Computed values

Task: estimate the MACE-MPA-0+D3(BJ) (machine-learned potential) result for In₄SiGe₃O₁₄ (P1) (remark: doubtful: the cell and its end members may not have kept one structure).
Answer: In₂Si₂O₇–In₂Ge₂O₇ mixing energy (P21/c endmembers as reference) 3.156 meV/atom